DFT results

- Pt(111) slab with a p(2×2) array of O adatoms in threefold fcc positions (¼ monolayer), adsorbed product of the step RuCp2 → C10H9Ru* + H* (RuCp2 dissociates at a C-H bond of a ring), coverage 0.94 per nm²: r2SCAN on r2SCAN+rVV10 geometries (remark: the program warned about the relaxation's electronic state; the product may have lower forms) work function after adsorption 3.59 eV
- adsorbate-free W(110), intact adsorbed TaCl5, coverage 0.88 per nm²: r2SCAN on r2SCAN+rVV10 geometries (remark: partly dissociated, with a bond stretched by over 18%; at best metastable, as a reacted form is lower) work function after adsorption 5.02 eV
- Ru(0001) with 1 ML of H in fcc sites, intact adsorbed trimethyl(pyrrolidino)silane, coverage 0.99 per nm²: r2SCAN on r2SCAN+rVV10 geometries work function after adsorption 4.49 eV
- adsorbate-free Al(111), adsorbed product of the step SiH4 → SiH3* + H*, coverage 0.91 per nm²: r2SCAN on r2SCAN+rVV10 geometries (remark: the product may have lower forms) work function after adsorption 4.53 eV
- adsorbate-free Cu(111), reacted SbBr3 (split into Sb (on Cu) and 3 × Br (on Cu)), coverage 1.14 per nm²: r2SCAN on r2SCAN+rVV10 geometries (remark: other products may be lower) work function after adsorption 5.00 eV
- pristine (001) facet of C54-type TiSi2, intact adsorbed MoOCl4, coverage 0.64 per nm²: r2SCAN on r2SCAN+rVV10 geometries (remark: the thin slab distorts; the surface is metastable, as it has a lower form; partly dissociated, with a bond stretched by over 18%; at best metastable, as a reacted form is lower) work function after adsorption 5.22 eV
- NH-terminated TiN(111) (1 ML of NH on the sites of the next N layer), intact adsorbed AlMe3, coverage 1.08 per nm²: r2SCAN on r2SCAN+rVV10 geometries (remark: an idealized termination) work function after adsorption 4.05 eV
- adsorbate-free Pd(111), adsorbed product of the step WCl5 → WCl4* + Cl*, coverage 0.95 per nm²: r2SCAN on r2SCAN+rVV10 geometries (remark: the product may have lower forms) work function after adsorption 5.46 eV